Computed values

iron digermanide (FeGe2) (I4/mcm), -0.8% strain applied along the [001] axis by PBEsol => near-Fermi-level density of states (DOS, window half-width ≈ 0.2 eV) 0.476 states/eV per atom, spin polarization around the Fermi energy -25.29 %, largest local magnetic moment (spin contribution) 1.190 Bohr magnetons, strain energy per atom 0.741 meV atom⁻¹, uniaxial stress (tension positive) -2.175 GPa; vs measured: unstrained FeGe2 (I4/mcm): ordered moment = 1 μB (for Fe, 4.2 K, approximate)
SrPdAuSi2 (I-4m2), +1.2% uniaxial strain along [110] by rev-vdW-DF2 => near-Fermi-level density of states (DOS, window half-width ≈ 0.2 eV) 0.444 states/eV per atom, strain energy per atom 0.615 meV atom⁻¹, uniaxial stress (tension positive) 0.873 GPa
MoPd4 (R-3m), biaxial ε_∥ = +1.5%, (0001) plane by r2SCAN => near-Fermi-level density of states (DOS, window half-width ≈ 0.2 eV) 1.259 states/eV per atom, strain energy per atom 8.213 meV atom⁻¹, mean biaxial stress (tension positive) 5.562 GPa
ε-Ag3Sn (Pmmn), -1% biaxial strain in the (001) plane by LAK => near-Fermi-level density of states (DOS, window half-width ≈ 0.2 eV) 0.256 states/eV per atom
elemental rhodium (Rh) (I4/mmm) by LDA => near-Fermi-level density of states (DOS, window half-width ≈ 0.2 eV) 1.442 states/eV per atom, mean magnitude of the group velocity on the Fermi surface 5.405 10⁵ m/s
AlAuNb (P6_3/mmc) by LDA => near-Fermi-level density of states (DOS, window half-width ≈ 0.2 eV) 0.697 states/eV per atom
MoRuVW (F-43m) by MS2 => near-Fermi-level density of states (DOS, window half-width ≈ 0.2 eV) 0.928 states/eV per atom, mean magnitude of the group velocity on the Fermi surface 3.480 10⁵ m/s
rock-salt InN (Fm-3m), +1.5% uniaxial strain along [110] by optB88-vdW => near-Fermi-level density of states (DOS, window half-width ≈ 0.2 eV) 0.180 states/eV per atom, mean magnitude of the group velocity on the Fermi surface 2.737 10⁵ m/s, strain energy per atom 2.301 meV atom⁻¹, uniaxial stress (tension positive) 3.619 GPa
CaMgN2Rh2 (P4/mmm) by SG4 => near-Fermi-level density of states (DOS, window half-width ≈ 0.2 eV) 0.469 states/eV per atom
Mo2NiRh (Pmm2), constrained to the Mo2IrRh lattice by PBEsol => near-Fermi-level density of states (DOS, window half-width ≈ 0.2 eV) 0.824 states/eV per atom, mean magnitude of the group velocity on the Fermi surface 3.743 10⁵ m/s, isotropically averaged Drude plasma energy 5.248 eV, (ρλ)_avg over directions 8.280 10⁻¹⁶ Ω m²
Fe2NiV (R-3m), constrained to the MnFe2Ni lattice by PBEsol => near-Fermi-level density of states (DOS, window half-width ≈ 0.2 eV) 1.212 states/eV per atom, mean magnitude of the group velocity on the Fermi surface 2.720 10⁵ m/s, spin polarization around the Fermi energy -26.76 %, largest local magnetic moment (spin contribution) 1.281 Bohr magnetons
CuIr2Y3 (P4/mmm) by LDA (remark: doubtful) => near-Fermi-level density of states (DOS, window half-width ≈ 0.2 eV) 0.562 states/eV per atom